{"compound": "MgScCu2Ga2", "space_group": "P-3m1", "method": "PBEsol", "D(E) averaged from about 0.2 eV below to about 0.2 eV above EF [states/eV per atom]": 0.433, "Voigt–Reuss–Hill shear modulus [GPa]": 51.55, "Young's modulus (Voigt–Reuss–Hill average) [GPa]": 128.6, "elastic stiffness constant C11 [GPa]": 197.7, "elastic stiffness constant C12 [GPa]": 64.53, "elastic stiffness constant C13 [GPa]": 34.75}
{"compound": "MgAgCu2", "space_group": "I4/mmm", "system": "(100) surface, 7.7 Å film", "method": "PBEsol", "remark": "doubtful", "D(E) averaged from about 0.2 eV below to about 0.2 eV above EF [states/eV per atom]": 0.316}